## Pu2Pt2Sn (P4/mbm)
r²SCAN results
largest spin moment within a sphere: 4.74 μB
best other order less best altermagnet: -36 meV per magnetic atom

## CrMnPt6 (P-6m2)
r²SCAN results
largest spin moment within a sphere: 4.10 μB

## KUCl5 (C2/c)
r2SCAN+U results
largest spin moment within a sphere: 1.87 μB
mean spin splitting in the top 1 eV of filled states: 0.004 eV
mean spin splitting in the bottom 1 eV of empty states: 0.006 eV
best other order less best altermagnet: 0.0 meV per magnetic atom

## MgCoZn (Imma)
r²SCAN results
largest spin moment within a sphere: 1.53 μB
best other order less best altermagnet: -267 meV per magnetic atom